Calculated properties

Task: estimate the HSE06 on r²SCAN geometries result for an O atom (bonded to 2 In and 1 Ga; 3.08 Å from the defect) at an O vacancy (charge 0; the missing O was bonded to 2 In and 1 Ga; nearest metals Ga at 1.5 Å, In at 1.9 Å, In at 2.4 Å, In at 3.2 Å and Ga at 3.3 Å) in amorphous indium gallium oxide with an atomic In:Ga ratio of 2:1 (remark: such values missed their lab check; a learned potential made the glass).
Answer: ¹⁷O C_Q 3.97 MHz

Q: What does optB88-vdW on rev-vdW-DF2 geometries give for an ordered monolayer of the carboxylic acid C5H10O2 (R-COOH → RCOO* + H*, R = butyl, H* on a surface anion) on bare tetragonal SrTiO3(001), SrO-ended (remark: this kind of calculation missed its lab check)?
A: The more stable of the coverages 3.3 and 4.95 by energy per molecule is 3.30 molecules/nm².